Calculated properties

With PBEsol on r²SCAN geometries, we obtain for a single Sr impurity in porous organosilicate glass (SiCOH) with methyl groups numbering two-thirds of the Si atoms (charge state q = 0, lowest-energy site per supercell, averaged over supercells) (remark: not checked against measurements; the glass is a bond-switching model) a solution energy referenced to bulk Sr of 0.00 eV and a solution energy (atomic Sr reference) of -1.81 eV.
With r²SCAN molecular dynamics, we obtain for the recoil ejection of AlF from the surface of (111)-oriented aluminum with 1.2 × 10¹⁴ fluorine atoms/cm² added to its bare surface (single trajectory, recoil energy 2.57 eV, whole AlF group kicked along the outward surface normal, 6 Al–Al bonds to the surface, group's Al atom 1.69 Å below the topmost atom, 0.83 nm² cell, 0 K) a normal translational energy of AlF at t = 16.17 fs of 2.45 eV, a normal translational energy of AlF at t = 33.45 fs of 1.99 eV, a normal translational energy of AlF at t = 52.62 fs of 1.33 eV, a normal translational energy of AlF at t = 75.51 fs of 0.74 eV, a normal translational energy of AlF at t = 108.2 fs of 0.35 eV and a normal translational energy of AlF at t = 157.23 fs of 0.18 eV.
With r2SCAN, we obtain for Ho-doped m-ZrO2 (P21/c), 6.25 cat% Ho, with 1.56% compensating O vacancies (σ = 0, single SQS configuration, Zr30Ho2O63) (remark: not checked against measurements) an E − E_Pca2_1 of -42.8 meV per formula unit.
With r2SCAN, we obtain for a Zn atom (with a share of the trapped electrons; neighbours O at 1.91, 1.97 and 2.25 Å; nearest metal Zn at 2.49 Å; 4.9 Å from the defect) at interstitial H (charge -1; as a hydroxyl; nearest metals Zn at 2.5 Å, Zn at 2.5 Å, Zn at 2.8 Å, Zn at 2.9 Å and Ga at 3.0 Å) in a-Ga-Zn-O (cation ratio Ga:Zn = 1:5) (remark: not checked against measurements; a learned potential made the glass; metals trap two of the electrons, and in HSE06 such forms are almost never as stable as charge +1; includes a lasting rearrangement of the glass; without the cell's charged background, about 0.2 eV higher per unit of positive charge; with the core hole its sign may differ) a Zn 1s binding energy shift in the initial-state approximation, relative to the Zn mean in the pristine film of 0.99 eV and a Zn 1s binding energy shift in the initial-state approximation, relative to the same atom without the defect of 0.95 eV.
Calculations on Cl substituting for Sc at the coincidence interface of Al3Sc(111) with Si-terminated 3C-SiC(111) (one solute atom per 1.16 nm², matched at 4:13 surface cells, rotated by 13.9°, SiC strained by 4.1% and 4.1%) with PBEsol (remark: not checked against measurements; an idealized interface, with no sites tried inside the SiC) yield a ΔE_seg for the lowest-energy segregation site, bulk Al3Sc substitutional reference (negative = attractive) of -2.02 eV.
With PBEsol (partly with r²SCAN force constants) + T-matrix and Boltzmann transport, we obtain for interstitial C in zinc-blende InP (F-43m) (neutral, 2 unpaired electrons, 1e20 defects/cm³) (remark: the same calculation in r2SCAN missed its lab check; leaves out scattering by the defect's spin or reorientation) an avg. phonon-defect scattering rate (ΔIFC only, f = 0.5 THz) of 0.13 ns⁻¹, an avg. phonon-defect scattering rate (ΔIFC only, f = 1 THz) of 4.7 ns⁻¹, an avg. phonon-defect scattering rate (ΔIFC only, f = 1.5 THz) of 68 ns⁻¹, an avg. phonon-defect scattering rate (ΔIFC only, f = 2 THz) of 43 ns⁻¹ and an avg. phonon-defect scattering rate (ΔIFC only, f = 3 THz) of 52 ns⁻¹.
With rev-vdW-DF2, we obtain for an ordered monolayer of the sulfonic acid C18H38O3S (R-SO3H → RSO3* + H*, R = octadecyl, H* on a surface anion) on adsorbate-free MgO(100) (3.25 molecules/nm², 2 per cell) (remark: not checked against measurements) a reaction energy per molecule relative to the uncoated surface and gas-phase molecules (negative = favorable) of -3.43 eV and an area-normalised energy of reaction between the uncoated substrate and the vapour (negative when exothermic) of -11.1 eV/nm².
Calculations on Ru(cyclo[CCHCHCHCHCH])* → Ru* + cyclo[CCHCHCHCHCH]* on Al/Ru-terminated RuAl(110) with rev-vdW-DF2 (remark: the saddle has no imaginary mode on a rigid slab) yield a Ru-C bond length in the transition state (breaking bond) of 2.70 Å, a net atomic Bader charges summed over the adsorbate in the transition state of -1.75 e and a ZPE correction to the forward barrier of -0.09 eV.
With PBE0-D3(BJ) on r²SCAN+rVV10 geometries, we obtain for one H2O molecule in amorphous ZrSiO4 (at one cell's bottleneck, in a ring of 1 Zr, 6 Si and 7 O atoms, centred 1.88 Å from the nearest atom of the undisturbed glass, closest contact H to O 1.92 Å) (remark: not checked against measurements; a learned potential made the glass; for the intact gas, which may also react with the glass; a lower path may be missing) an energy barrier for permeation from the gas phase to the highest saddle point on the most favourable path through the glass of 0.71 eV and a migration energy E_m (deepest site to the peak of the lowest-barrier path across the glass) of 1.67 eV.
Calculations on Se on O's site in rutile SnO2 (P42/mnm) (neutral, Se relaxed off the site, 1e20 defects/cm³, 300 K, relaxation-time approximation) with PBEsol (partly with r²SCAN force constants) + T-matrix and Boltzmann transport (remark: the same calculation in r2SCAN missed its lab check) yield a ν at 50% cumulative κ_L of 2.5 THz and a phonon mean-free-path threshold below which 50% of heat conduction occurs of 50 nm.
Calculations on substitutional Cr on the Ce site in ceria (cerium dioxide) (using elemental reference phases for the atomic chemical potentials) with r²SCAN with HSE06 band edges (remark: not checked against measurements) yield a formation energy with the Fermi level at midgap of 6.62 eV and an equilibrium charge state for a mid-gap Fermi level of 2 e.
Calculations on an F atom (bonded to Al of the surface; one of 2 alike) of reacted XeF2 (split into Xe (on Al) and 2 × F (on Al)) on pristine AlN (10-10) facet (surface concentration Γ = 1.08 nm⁻²) with r²SCAN+rVV10 (remark: other products may be lower) yield a F–Al(surf) bond length of 1.67 Å and a perpendicular height above the outermost heavy atom of the adsorbate-free substrate of 1.6 Å.
Calculations on thermal ALD of Ir on Ir(100) using Ir(CH2CHCH2)(CO)3 and H2O (doses: 10 Pa for 2 s then 100 Pa for 10 s, with 5 s purges) with a mean-field microkinetic model on optB88-vdW//rev-vdW-DF2 (worse than guessing on published processes) (remark: this model missed its lab check; the precursor already loosens a ligand as it lands; the model has no sink for the precursor's carbon, so any that stays limits growth; no growth of Ir, with solid C favoured; that may be false, as this functional puts deposition too far uphill) yield a net GPC (Ir, 100 °C) of 0.00 atoms/nm².
Calculations on H(ads) on NiSi(111) with Ni/Si termination and 5.2 I(ads) per nm² already present (surface cell area 1.16 nm²) with rev-vdW-DF2 yield an adsorbate net charge from Bader charge analysis of -0.62 e, a ΔWF on adsorption of 0.00 eV and a highest harmonic vibrational frequency of the adsorbate of 2031 1/cm.
Calculations on a Zn atom (bonded to 4 O; 2.71 Å from the defect) at interstitial H (charge -1; as a hydroxyl; nearest metals Zn at 2.5 Å, Ga at 2.7 Å, In at 2.7 Å, Zn at 2.7 Å and In at 2.9 Å) in amorphous phase of In-Ga-Zn-O with 3:1:1 cation stoichiometry with LAK on r²SCAN geometries (remark: such values missed their lab check; a learned potential made the glass; it may ionize in a larger cell; metals trap two of the electrons, and in HSE06 such forms are almost never as stable as charge +1) yield a ⁶⁷Zn C_Q of 20.0 MHz.
With binary-encounter-Bethe (BEB) theory on G0W0 levels//ωB97X-D3(BJ), we obtain for gaseous OEt (name: ethoxyl radical) (remark: not checked against measurements; a structure keeps a stray imaginary mode) a Maxwellian electron-impact ionization rate coefficient at T_e = 2 eV of 7.9e-17 m³/s, a Maxwellian electron-impact ionization rate coefficient at T_e = 3 eV of 8.4e-16 m³/s, a Maxwellian electron-impact ionization rate coefficient at T_e = 5 eV of 6.9e-15 m³/s and a Maxwellian electron-impact ionization rate coefficient at T_e = 10 eV of 4.2e-14 m³/s.
With r²SCAN molecular dynamics, we obtain for the recoil ejection of O from the surface of uncovered (-111) face of HfO2 in the monoclinic phase (13.7 eV O recoil perpendicular to and away from the surface, site 1.94 Å below the outermost atom, 4 O–Hf surface bonds, cell area 1.31 nm², 0 K, one run) an O height change z(41.61 fs) − z(0) of 3.53 Å, an O height change z(51.84 fs) − z(0) of 4.03 Å, an O height change z(63.24 fs) − z(0) of 4.52 Å and an O height change z(75.54 fs) − z(0) of 5.00 Å.
With RPBE//r²SCAN+rVV10, we obtain for the etch step *Ga + *PH2 + HF(g) → *Ga-F + PH3(g) (HF turning PH2 into PH3; once the site has reacted with 2 HF) on bare GaP(110) (1.25 nm² cell) (remark: not checked against measurements; a better way to the gas may need less; includes a rearrangement after desorption) a desorption energy of the gas-phase product of 0.29 eV.
Calculations on the aqueous cleavage of the Si-O bond of Si(CH2SiH3)(OH)2-OSiH3 (a cluster model of a low-k film or a silane's monolayer) by water (helped by H3PO4) (3 further explicit waters, etchant at 1 mol/L, associative path) with B3LYP-D4/C-PCM (remark: this method missed its lab check) yield a Gibbs free energy at 25 °C of the upper point relative to the lower point (points taken from the ωB97M-V barrier) of 95.5 kJ mol⁻¹.
With RPBE-D3//r²SCAN+rVV10, we obtain for Ti(OMe)4 adsorbed on bare monoclinic ZrO2(-111) (molecular adsorption, coverage 0.75 nm⁻²) (remark: not checked against measurements; counts from the monomer, though the vapour can be largely dimers) an E_ad (negative values indicate attraction to the surface) of -2.78 eV.
Calculations on the dissociation of adsorbed CH3CH(CH3)OH into CH3CH(CH3)O* and H* on Ru(0001) bearing 2.9 trimethylenemethane per nm² (1.02 nm² cell, tmm: trimethylenemethane) with harmonic transition-state theory on RPBE//rev-vdW-DF2 (remark: may be too fast, as any rise to the separated fragments isn't counted) yield a log₁₀ of the reaction probability per gas-surface collision at 300 °C, without blocking by the layer of -24.1.
With r²SCAN-D4/SMD//B3LYP-D4 with no outer waters and a literature proton hydration energy, we obtain for the reaction [CeCl2(H2O)6]²⁺ ⇌ [CeCl2(OH)(H2O)4]⁺ + H2O + H⁺ in aqueous solution (remark: the same calculation in ωB97M-V/SMD missed its lab check; the method's mean absolute error on like measurements is 4.0 log units) a pK_a at 25 °C of -4.8.
Calculations on the etch reaction SrF2(s) + 2 NH3(g) → SrF2(NH3)2(g) of SrF2 bulk phase (Fm-3m) with HSE06-D3(BJ)//r²SCAN+rVV10 (remark: only r2SCAN+rVV10 has a lab check's verdict) yield an overall ΔE per removed atom of 2.94 eV.
With PBE0-D3(BJ) on r²SCAN+rVV10 geometries, we obtain for the reaction Si-CH3 + CH3OH → Si-OCH3 + CH4 of one molecule with one Si-CH3 bond in organosilicate glass (SiCOH) with one methyl group to three Si (modelled as Si30C10O55H30) (at one 1.83 Å bond picked as typical, with the attacked Si bonded to O at 1.61, O at 1.62, O at 1.64 and C at 1.83 Å, and the leaving C to 3 H and 1 Si at angles of 110°, 111° and 112° to the bond) (remark: the glass is a bond-switching model) a theoretical Γ-point band gap of the cell before the molecule is introduced of 8.00 eV, a theoretical supercell band gap at Γ with the unreacted molecule nearby of 7.14 eV, a theoretical E_g(Γ) at the transition state of 7.07 eV and a theoretical cell bandgap at the Γ point after the reaction of 7.84 eV.
Calculations on substitutional Mg on the Hf site complexed with substitutional La on the Hf site in ordered Hf0.5Zr0.5O2 (Pc, No. 7) (polar orthorhombic phase, Hf and Zr in alternate (001) planes, charge 0, spin 1/2, about C1 symmetry, nucleus: Zr with 7 O at 2.04 to 2.30 Å, 2.1 Å from the atom with the most spin) with PBEsol on HSE06 geometries (remark: a lower, rearranged state exists) yield a quadrupolar coupling constant of ⁹¹Zr of -50.9 MHz and a spin-up minus spin-down electron count in the atom's Voronoi cell of -0.005 electrons.
Calculations on an isolated slab with 6 metal-atom layers built from bulk P21/c ZrO2 in the (111) orientation (Zr-site Al doping at mid-thickness, 2 Al and 1 vacant O site per 49 Å² of film, uncapped) with r²SCAN on r²SCAN+rVV10 geometries (remark: not checked against measurements) yield an Al incorporation energy with corundum as the source and monoclinic ZrO2 as the sink of 1.531 eV per Al and a magnitude of the change in the vacuum-level step ΔE_vac due to doping of 0.40 eV.
With PBEsol ΔSCF on r²SCAN+rVV10 geometries, we obtain for a surface O atom (bonded to 3 La, and to Hf of the adsorbate; 0.5 Å above the adsorbate-free surface's top heavy atom) beside intact adsorbed HfCp(NMe2)3 on bare hexagonal La2O3(0001) (coverage 0.83 per nm²) (remark: its lab check passed, but had no case like this; a little less sure, as it converged slowly) an O 1s binding energy (referenced to the vacuum level of the adsorbate-free surface, calibrated to one measured line) of 534.04 eV.
With HSE06 on r²SCAN+rVV10 geometries, we obtain for an α-In2Se3-type monolayer of In2Se2Te (Se-In-Te-In-Se from the bottom) (relaxed from a polar start, fourfold metal below and sixfold above) (remark: not checked against measurements; another form is lower than the polar one) a vertical 2D polarization (up is positive) of -10.47 pC/m and a step in the planar-averaged electrostatic potential, upper vacuum minus lower of -1.182 V.
Calculations on Al(CH3CH(CH2)CH3)2(EtCp) adsorbed on Al-terminated NiAl(100) with detailed balance with unit sticking on optB88-vdW//rev-vdW-DF2 (remark: the same calculation in rev-vdW-DF2 missed its lab check on binding energies; a bond is so stretched that an adsorbate may be little more than its pieces; an adsorbate's ring lies on the surface, and has nearly left its metal; some starts fell apart, so it may be short-lived) yield a log10 of the desorption rate constant in s⁻¹ at 200 °C of -12.8, a log10 of the desorption rate constant in s⁻¹ at 300 °C of -6.9 and a log10 of the desorption rate constant in s⁻¹ at 400 °C of -2.7.
Calculations on a substitutional S dopant complexed with a substitutional N dopant in germanium (global-minimum configuration found for each charge state) with DD-r²SCAN yield a charge-state +1 relaxation volume, Fermi level pinned to the valence band edge of -18.3 Å^3, a defect relaxation volume in charge state +1 at E_F = E_CBM of -10.5 Å^3, a gradient of formation energy against tensile biaxial strain, (001) plane, charge +1, p-type limit (E_F at VBM) of 110 meV/%, a rate of change of the formation energy with uniaxial-stress tensile strain along [110], q = +1, Fermi energy at the valence band edge, lowest value over orientations of -24 meV/% and an upper limit over orientations of the formation energy vs. tensile strain slope, uniaxial stress along [110], charge +1, Fermi energy at the valence band edge of 132 meV/%.
Calculations on a Si dangling bond (backed by three Si, a centre of the Pb family) near the interface of SiO2 on Si(001) (model 2) (1.1 Å into the Si from interface 1, total charge -1, reaction: Si-H → H in one of that atom's back bonds) with HSE06 + transition-state theory with a kT/h prefactor (remark: one path at one site in one model; a carrier stays in the bands, so the reacting atoms have another charge; this method missed its lab check) yield a common logarithm of the forward rate coefficient in s⁻¹, with zero-point correction, at 125 °C of -8.3, a common logarithm of the forward rate coefficient in s⁻¹, with zero-point correction, at 400 °C of 0.6, a base-10 logarithm of the reverse rate constant (s⁻¹) including zero-point energy at 125 °C of 10.1 and a base-10 logarithm of the reverse rate constant (s⁻¹) including zero-point energy at 400 °C of 11.5.
Calculations on the reaction O-Sn(NMe2)3* + H2O2 → O-Sn(NMe2)2(OOH)* + HNMe2 (co-reactant's ligand exchange; following O-H* + Sn(NMe2)4 → O-Sn(NMe2)3* + HNMe2; the grafted Sn is bonded to one O of the surface) on OH-terminated α-cristobalite SiO2(101) with 4.9 OH nm⁻² as single silanols (1.63 nm² supercell) with rev-vdW-DF2//r²SCAN+rVV10 (remark: not checked against measurements) yield a ΔE_ads of the pre-reaction complex (negative when bound) of -0.90 eV, an overall reaction energy ΔE (isolated reactants → isolated products) of -0.27 eV, an E_rxn at the preferred site among those considered (non-interacting reactants to non-interacting products) of -0.40 eV, a reaction energy ΔE from non-interacting reactants to adsorbed products, desorption not included of -1.12 eV and a desorption energy of the gas-phase product of 0.86 eV.